According to PBE+D3, the (010) surface plane of Cd2SnO4 [Pbam] (5.1 Å film) (remark: doubtful: it includes the strain energy of another functional's geometry) has a surface energy of 1.09 J/m2. At the PBE level, the (110) surface plane of Ti2CN [P4/mmm] (10.6 Å film) shows a work function of 3.42 eV. According to r2SCAN, B replacing C (site 2 of 2) in SnC [P63mc] (6.25% B) has a lattice constant a of 3.574 Å, a lattice constant c of 11.74 Å, a mean distance from the doped site to its 4 nearest neighbours of 2.211 Å and a change in volume per atom of 0.894 %. According to PBEsol, the (111) surface of Ag [Fm-3m] (14.0 Å film) has a surface energy of 0.99 J/m2. As measured, Ag (Fm-3m) has a mean surface energy of 1.14 J/m² (crystal-vapour). At the PBE level, the (110) surface of anatase TiO2 [I41/amd] (4.0 Å film) shows a computed band gap of 1.85 eV. Experimentally, bulk TiO2 (anatase, I41/amd) has a band gap of 3.18 eV. At the PBEsol level, the (001) surface of Sc4InN5 [I4/m] (4.5 Å film) shows a computed smallest direct gap of 1.423 eV. According to PBEsol, Na2ZnSnO4 [C2/m] (remark: doubtful) has a hole mass (harmonic mean over directions) of 1.760 m_e. At the PBEsol level, the (101) surface of Co2B [I4/mcm] (6.4 Å film) shows a density of states within about 0.2 eV of the Fermi level of 1.229 states/eV per atom, a spin polarisation near the Fermi level of -59.29 % and a largest spin moment on one atom of 1.266 μB. At the PBE level, W replacing vanadium in VTaC2 [P4/mmm] (12.5% W) shows a density of states within about 0.4 eV of the Fermi level of 0.493 states/eV per atom. According to r2SCAN+rVV10, an isolated sheet of HfZrN2I2 [R3m] (3 layers) (remark: doubtful) has an ionization energy of 5.15 eV. At the PET-OMat-S (machine-learned potential) level, a neutral Mg vacancy defect (site 1 of 3) in Mg3PAs [Pmm2] (30-atom cell, from the pure elements) shows a defect formation energy of 2.23 eV. At the PBEsol level, the (10-10) surface plane of Hf2CN [P-3m1] (8.2 Å film) shows a surface energy of 2.77 J/m2.